Q: What does harmonic transition-state theory on rev-vdW-DF2 give for the elementary step Ru(PF2)2(PF3)* + * → Ru(PF2)2* + PF3* on Ru(0001) (remark: this method missed its lab check on barriers)?
A: The log10 of the site-normalized backward rate constant in s⁻¹ at unit coverages, 300 °C is 9.5.

Q: What does harmonic transition-state theory on r²SCAN+rVV10//rev-vdW-DF2 give for the reaction SiClN(CH3)2* → N(CH3)2* + SiCl* on Si/Ti-terminated C54-TiSi2(131) (axes a < b < c) (remark: the same calculation in rev-vdW-DF2 missed its lab check on barriers; only an estimate, as no saddle converged; a reactant or product has no intact minimum)?
A: The log10 of the site-normalized backward rate constant in s⁻¹ at unit coverages, 300 °C is 9.9.

Task: estimate the harmonic transition-state theory on r²SCAN+rVV10//rev-vdW-DF2 result for the surface reaction SiH3F(a) → SiH2F(a) + H(a) on the Si termination of hexagonal MoSi2(10-11) (remark: the same calculation in rev-vdW-DF2 missed its lab check on barriers; the surface itself rearranges; a pose with a barely broken bond is lower; the saddle is mainly another motion than the bond's breaking).
Answer: log10 of the site-normalized backward rate constant in s⁻¹ at unit coverages, 300 °C 1.6

Task: estimate the harmonic transition-state theory on rev-vdW-DF2 result for the elementary step AlHBr* + * → AlH* + Br* on Mo(110) (remark: this method missed its lab check on barriers; no saddle, as the path falls straight to the products).
Answer: log10 of the site-normalized backward rate constant in s⁻¹ at unit coverages, 300 °C 9.7

Q: What does harmonic transition-state theory on optB88-vdW//rev-vdW-DF2 give for the reaction Cu(Me-amd)* → Cu* + Me-amd* on Al-terminated θ-CuAl2(001) (Me-amd: N,N'-dimethylacetamidinate) (remark: the same calculation in rev-vdW-DF2 missed its lab check on barriers; the surface itself rearranges; no saddle, as the path falls straight to the products)?
A: The log10 of the site-normalized backward rate constant in s⁻¹ at unit coverages, 300 °C is 6.3.

Q: What does harmonic transition-state theory on rev-vdW-DF2 give for the reaction CO* → C* + O* on Rh(111) precovered with 4.0 CHC per nm² (1.01 nm² cell) (remark: this method missed its lab check on clean surfaces' barriers; the surface itself rearranges; the layer rearranges into a lower form than its reference; the barrier may be too high, as the path starts above the reactants' lowest state; the layer rearranges into a higher form than its reference, and a lower one may exist)?
A: The log10 of the site-normalized backward rate constant in s⁻¹ at unit coverages, 300 °C is -2.8.

Task: estimate the harmonic transition-state theory on r²SCAN+rVV10//rev-vdW-DF2 result for the splitting of surface-bound Mo(NH3)F4 into surface-bound Mo(NH3)F3 and one fluorine adatom on the (001) face of beta-Mo2N terminated by molybdenum and nitrogen (remark: the same calculation in rev-vdW-DF2 missed its lab check on barriers).
Answer: log10 of the site-normalized backward rate constant in s⁻¹ at unit coverages, 300 °C 4.6

Task: estimate the harmonic transition-state theory on RPBE//rev-vdW-DF2 result for the surface step Ti(CH3)F3* + H* → TiF3* + CH4* on γ-TiAl(110) terminated by Al (remark: may include the slab's own magnetism; a much lower path may exist).
Answer: log10 of the site-normalized backward rate constant in s⁻¹ at unit coverages, 300 °C 1.7

Q: What does harmonic transition-state theory on RPBE//rev-vdW-DF2 give for SiCl3F(ads) → SiCl3(ads) + F(ads) on Si-terminated RhSi(011) (MnP type, axes b < a < c) (remark: further bonds break past the saddle)?
A: The log10 of the site-normalized backward rate constant in s⁻¹ at unit coverages, 300 °C is -5.0 and the log10 of the reactive uptake coefficient per gas-surface collision at T = 300 °C is -17.7.

Task: estimate the harmonic transition-state theory on RPBE//rev-vdW-DF2 result for loss of one H atom from adsorbed CH3CH2CH3 to the surface, forming CH3CH2CH2* and H*, on Si-terminated NiSi2(111).
Answer: log10 of the site-normalized backward rate constant in s⁻¹ at unit coverages, 300 °C -3.6 and log10 of the reactive uptake coefficient per gas-surface collision at T = 300 °C -19.0

Q: What does harmonic transition-state theory on RPBE//rev-vdW-DF2 give for SiI3N(CH3)2* → N(CH3)2* + SiI3* on Si-terminated TaSi2(10-12) (remark: only an estimate, as no saddle converged; further bonds break past the saddle)?
A: The log10 of the site-normalized backward rate constant in s⁻¹ at unit coverages, 300 °C is 1.1 and the log10 of the reactive uptake coefficient per gas-surface collision at T = 300 °C is -13.9.

Q: What does harmonic transition-state theory on optB88-vdW//rev-vdW-DF2 give for the conversion of the SiCl3OC(CH3)(CHC(CH3)(O)) adsorbate to acetylacetonate and SiCl3 adspecies at the Si-terminated (111) face of CoSi2 (acac: acetylacetonate) (remark: the same calculation in rev-vdW-DF2 missed its lab check on barriers; DFT didn't follow the whole path)?
A: The log10 of the site-normalized backward rate constant in s⁻¹ at unit coverages, 300 °C is -5.1 and the log10 of the reactive uptake coefficient per gas-surface collision at T = 300 °C is -7.7.

Q: What does harmonic transition-state theory on RPBE//rev-vdW-DF2 give for the reaction Al(C2H5)3* + TiCpCl3* → Al(C2H5)3Cl* + TiCpCl2* on Al-terminated Al3Ti(110) (remark: no saddle was found on the path; a reactant or product has no intact minimum)?
A: The log10 of the site-normalized backward rate constant in s⁻¹ at unit coverages, 300 °C is 4.1.